Computed values

Formula  Space group  Case  Functional  Remark  Result
Mo(110) with adsorbed CH2CHCCH  -  -  RPBE//rev-vdW-DF2  the same calculation in rev-vdW-DF2 missed its lab check  adsorption energy (negative if bound) -3.61 eV; formation energy (against CH4(g) and H2(g)) 3.51 eV
gas-phase DEA reaction SnHBr3 + e⁻ → SnHBr2⁻ + Br  -  -  B2GP-PLYP-D3(BJ)//ωB97X-D3(BJ)  not checked against measurements  thermochemical threshold energy at 0 K -0.16 eV
tetragonal Ga3Re  #136  at the r2SCAN equilibrium geometry  LAK + Boltzmann transport with a constant relaxation time  the same calculation in r2SCAN missed its lab check on Hall coefficients for a constant mean free path  ordinary weak-field Hall coefficient at 295 K (negative if electron-like) (field along a) 2.27 ×10⁻¹⁰ m³/C; ordinary weak-field Hall coefficient at 295 K (negative if electron-like) (field along c) -25.3 ×10⁻¹⁰ m³/C; ordinary weak-field Hall coefficient at 295 K (negative if electron-like) (averaged over directions) -6.91 ×10⁻¹⁰ m³/C
β-Si3N4(0001) surface with 6.0 NH2 and 6.0 NH groups per nm²  -  Zr atom (in C4H14N3Zr; bonded to 3 N, and to 2 N of the surface) of the adsorbed product of the step N-Zr(NMe2)3* + NH3 → N-Zr(NH2)(NMe2)2* + HNMe2 (earlier: Zr(NMe2)4 binds at N-H and loses NMe2 as HNMe2), coverage 0.67 × 10¹⁴ cm⁻²  PBEsol ΔSCF on r²SCAN+rVV10 geometries  not checked against measurements; the product may have lower forms; less sure for a transition metal in a compound  core-level Zr 3d5/2 binding-energy shift (relative to Zr bonded to 4 N in gaseous Zr(NMe2)4) -1.08 eV
AbA-BcB-stacked parallel H-MoTe2 bilayer  -  biaxial strain of +4%, stacking sequence read from the bottom up, capital letters denote anions  optB86b-vdW  not checked against measurements  valence band maximum relative to the vacuum above -4.792 eV; conduction band minimum relative to the vacuum above -4.442 eV
an isolated pair of neutral Re atoms  -  lowest electronic state found, the interaction energy over the bare nuclei's repulsion  scalar-relativistic r²SCAN  not checked against measurements; lacks spin-orbit coupling, which matters here  screening function (1.1 Å apart) 0.00224; screening function (1.2 Å apart) 0.00145; screening function (1.3 Å apart) 0.000916; screening function (1.4 Å apart) 0.000549; screening function (1.5 Å apart) 0.000303; screening function (1.6 Å apart) 0.000142
amorphous indium gallium zinc oxide with an atomic ratio of In:Ga:Zn = 1:1:2  -  Zn atom (with a share of the trapped electrons; neighbours O at 1.96, 1.99 and 2.48 Å; nearest metal Zn at 2.40 Å; 1.63 Å from the defect) at an O vacancy (charge 0; the missing O was bonded to 1 In, 1 Ga and 2 Zn; nearest metals Zn at 1.6 Å, Zn at 1.7 Å, In at 2.1 Å, Ga at 2.9 Å and Ga at 3.7 Å)  HSE06 on r²SCAN geometries  such values missed their lab check; a learned potential made the glass; includes a lasting rearrangement of the glass  quadrupole coupling C_Q of ⁶⁷Zn 38.1 MHz; field-gradient asymmetry η 0.23
2×2-reconstructed GaN(0001) surface with N adatoms and H coverage  -  reaction H* + H* → H2(g) (recombinative desorption) at an adatom and the nearest rest atom (N-H and Ga-H), in-plane supercell area 1.05 nm²  rev-vdW-DF2//r²SCAN+rVV10  r2SCAN+rVV10 missed its lab check on barriers  activation barrier 2.89 eV; reverse barrier (from the adsorbed products) 0.23 eV
gas-phase reaction SiH3(OH) → SiH2 + H2O  -  -  CCSD(T)//PBE0-D3(BJ)  not checked against measurements  reaction enthalpy at 298 K 306.0 kJ/mol
Si(111), with one H on each top Si atom  -  etch step (*Si)GeH(OH)2 + HCl(g) → *SiH + GeHCl(OH)2(g) (HCl breaking the last Ge-Si back bond), 1.15 nm² cell  transition-state theory on rev-vdW-DF2//r²SCAN+rVV10  r2SCAN+rVV10 missed its lab check on barriers  log10 of the rate of crossing the barrier in s⁻¹ (from the gas at 1 Torr, per free site, 25 °C) -16.3; log10 of the rate of crossing the barrier in s⁻¹ (from the gas at 1 Torr, per free site, 250 °C) -8.4; log10 of the rate of crossing the barrier in s⁻¹ (from the gas at 1 Torr, per free site, 600 °C) -4.1; log10 of the rate constant of crossing the barrier in s⁻¹ (from the adsorbed state, 25 °C) -12.2; log10 of the rate constant of crossing the barrier in s⁻¹ (from the adsorbed state, 250 °C) -1.7; log10 of the rate constant of crossing the barrier in s⁻¹ (from the adsorbed state, 600 °C) 3.8
the gas-phase dissociation MoCl4I⁻ → MoCl3I⁻ + Cl  -  -  ωB97M-V//ωB97X-D3(BJ)  not checked against measurements  dissociation energy at 0 K 3.12 eV
Re(0001) with its terrace covered by 3.8 O per nm²  -  etch step *ReO + *O → ReO2(g) (the Re is an adatom, and takes O from the terrace), 1.05 nm² slab cell  RPBE//r²SCAN+rVV10  not checked against measurements; the open-shell product is less sure  overall barrier (largest rise from any state to a later one, desorption included) 4.31 eV
4H-carborundum  -  C_{i} center, total spin moment of 2 μB in the 0 charge state and 1 μB in the -1 charge state, with a metastable structure in the 0 charge state  HISS  such values missed their lab check  vertical photoionization energy (electron release from charge -1) 2.07 eV; vertical emission energy if radiative (hole capture at charge -1) 1.62 eV
wz-Al0.75Sc0.25N with a cation-site Gd concentration of 16.7%  -  σ = 0, single SQS configuration, Al28Sc12Gd8N48  r²SCAN+rVV10  -  mean Born effective charge of N (perpendicular to c) -2.85 e; mean Born effective charge of N (along c) -2.99 e
amorphous HfO2 with 6.7 OH/nm²  -  reaction Hf(NEtMe)4 → HfC12H32N4(H)* (in which the surface's O-H bond parts, with what it took from the surface in brackets; Hf(NEtMe)4 = tetrakis(ethylmethylamido)hafnium) at a full inhibitor layer of bis(dimethylamino)dimethylsilane (bound by SiMe2(NMe2)2 + H* → SiC4H12N* + C2H7N; 1.7 per nm²), in-plane cell area 1.19 nm²  ωB97M-V//r²SCAN+rVV10  not checked against measurements; one patch of a glass that a learned potential made  transition-state energy (relative to the separated reactants) -0.64 eV; activation barrier (from the adsorbed state) 0.53 eV; shift of the transition-state energy by the inhibitor (inhibited less uninhibited surface, each at its best site) 1.01 eV
wz-AlN with a cation-site Sc concentration of 27.1%  -  (0001)-oriented film at +1% epitaxial strain, biaxial, one Al35Sc13N48 special quasirandom structure, uniform switching through the hexagonal layered (h-BN-type) phase  r²SCAN+rVV10  -  volume per cation site (at the transition state) 20.36 Å³; c/a ratio (at the transition state) 1.356; calculated band gap (at the transition state) 1.99 eV